Calculated properties

| crystal | system | functional | remark | frequency of resonant phonon scattering [THz] |
|---|---|---|---|---|
| 4H-silicon carbide | point defect Mo_Si, 4H phase, silicon k position, net charge +2 on the defect | HSE06 (partly with r²SCAN force constants) + T-matrix | not checked against measurements; the defect's scattering is probably a little low; a weak resonance can come from the cell's size; from a small supercell, whose images affect the defect strongly | 4.8 |